Task: estimate the PBEsol result for Sn substituting for Ge (site 5 of 5) in Ge13Si (R3) (1 in 52).
Answer: substitution energy E_sub 0.26 eV

Q: What does PBEsol give for a (100) slab of AlGa2AgLa (I-4m2) (6.4-Å-thick slab)?
A: The vacuum work function is 3.77 eV.

Task: estimate the PET-MAD-S 1.6 (machine-learned potential) result for Ga3Cu3Rh (P6_3/m).
Answer: C44 55.80 GPa, Hill-averaged Poisson ratio 0.341, speed of sound (longitudinal, polycrystalline) 4.477 km s⁻¹, isotropic aggregate VS 2.199 km s⁻¹ and elastic-constant Debye temperature TD 312.0 K

Task: estimate the r2SCAN result for Cu substituting for Au in Pd3AuZn4 (P4/mmm) (1 in 4).
Answer: DOS within ~0.4 eV of EF 0.272 states/eV per atom

Task: estimate the PBEsol result for a (0001) slab of Al3Cr (P6_3/mmc) (4.5-Å-thick slab).
Answer: specific surface energy 1.26 J/m²

Q: What does optB88-vdW give for an atomically thin sheet of VZr2Hf2Se10 (C2/m) (layer number N = 1)?
A: The DOS within ~0.2 eV of EF is 0.380 states/eV per atom, the spin polarisation in the vicinity of the Fermi level is 86.47 % and the largest atomic spin magnetic moment is 1.367 μB.

Task: estimate the HSE06 result for the (110) surface of Ta5Mo3 (P4/mmm) (9.1 Å film) (remark: doubtful: it includes the strain energy of another functional's geometry).
Answer: specific surface energy 2.77 J/m²

Task: estimate the MS-B86bl result for KCs3H4S2Se2 (P1).
Answer: directional harmonic mean hole mass ⟨1/mh*⟩⁻¹ 1.643 m0 and enthalpy of mixing ΔH_mix from the P-1 end members Cs2H2SSe and K2H2SSe 7.716 meV per atom